Ni2GaAl4 (R-3m) was studied in DFT (r2SCAN), where its magnitude of the Ga quadrupole coupling constant equals 64.2 MHz and its max. NQR freq. (Ga) equals 32.1 MHz. Cu3TaSe3S (R3m) was studied in DFT (r2SCAN), where its magnitude of the S quadrupole coupling constant equals 7.55 MHz and its max. NQR freq. (S) equals 3.78 MHz. Within DFT (r2SCAN), ZrTi2InC (P4/mmm) is found to have a magnitude of the Ti quadrupole coupling constant of 69.7 MHz, a max. NQR freq. (Ti) of 14.8 MHz, an electric field gradient (EFG) Vzz at indium nuclei of 4.28 ×10²¹ V/m², an EFG asymmetry parameter η at the In site of 0.00, a magnitude of the In quadrupole coupling constant of 79.9 MHz and a max. NQR freq. (In) of 13.3 MHz. KAc2TaO6 (#12) was studied in DFT (r2SCAN), where its magnitude of the Ta quadrupole coupling constant equals 1764 MHz and its max. NQR freq. (Ta) equals 378 MHz. RbBa2Ni2F11 (#139) was studied in r²SCAN+U, where its magnitude of the Ba quadrupole coupling constant equals 17.1 MHz, its max. NQR freq. (Ba) equals 8.57 MHz, its electric field gradient (EFG) Vzz at nickel nuclei equals -14.0 ×10²¹ V/m², its EFG asymmetry parameter η at the Ni site equals 0.00, its magnitude of the Ni quadrupole coupling constant equals 55.0 MHz and its max. NQR freq. (Ni) equals 27.5 MHz. Within DFT (r2SCAN), Sc2NiAuC (#123) is found to have a magnitude of the Ni quadrupole coupling constant of 21.5 MHz, a max. NQR freq. (Ni) of 10.7 MHz, an electric field gradient (EFG) Vzz at carbon nuclei of -1.14 ×10²¹ V/m² and an EFG asymmetry parameter η at the C site of 0.00. Within DFT (r2SCAN), NaLi2RuH5 (#71) is found to have a magnitude of the Li quadrupole coupling constant of 0.072 MHz, a max. NQR freq. (Li) of 0.036 MHz, an electric field gradient (EFG) Vzz at ruthenium nuclei of 14.2 ×10²¹ V/m², an EFG asymmetry parameter η at the Ru site of 0.48, a magnitude of the Ru quadrupole coupling constant of 158 MHz and a max. NQR freq. (Ru) of 45.5 MHz. Within DFT (r2SCAN), ZnGa2Al2 (#72) is found to have a magnitude of the Ga quadrupole coupling constant of 19.4 MHz, a max. NQR freq. (Ga) of 9.72 MHz, an electric field gradient (EFG) Vzz at aluminum nuclei of -0.76 ×10²¹ V/m², an EFG asymmetry parameter η at the Al site of 0.11, a magnitude of the Al quadrupole coupling constant of 2.68 MHz and a max. NQR freq. (Al) of 0.802 MHz. Sr2IrAuN (P4/mmm) was studied in DFT (r2SCAN), where its magnitude of the N quadrupole coupling constant equals 2.06 MHz and its max. NQR freq. (N) equals 1.55 MHz. Within DFT (r2SCAN), KBaLaF6 (P-6) is found to have a magnitude of the Ba quadrupole coupling constant of 30.3 MHz, a max. NQR freq. (Ba) of 15.1 MHz, an electric field gradient (EFG) Vzz at lanthanum nuclei of -8.37 ×10²¹ V/m², an EFG asymmetry parameter η at the La site of 0.00, a magnitude of the La quadrupole coupling constant of 41.7 MHz and a max. NQR freq. (La) of 8.93 MHz. Within DFT (r2SCAN), HfTiInC (#164) is found to have a magnitude of the Ti quadrupole coupling constant of 13.3 MHz, a max. NQR freq. (Ti) of 2.86 MHz, an electric field gradient (EFG) Vzz at indium nuclei of -24.9 ×10²¹ V/m², an EFG asymmetry parameter η at the In site of 0.00, a magnitude of the In quadrupole coupling constant of 465 MHz and a max. NQR freq. (In) of 77.5 MHz. BaNiSb (P213) was studied in r²SCAN+rVV10, where its magnitude of the Ni quadrupole coupling constant equals 5.25 MHz, its max. NQR freq. (Ni) equals 2.62 MHz, its electric field gradient (EFG) Vzz at antimony nuclei equals 3.55 ×10²¹ V/m², its EFG asymmetry parameter η at the Sb site equals 0.00, its magnitude of the Sb quadrupole coupling constant equals 46.6 MHz and its max. NQR freq. (Sb) equals 14.0 MHz.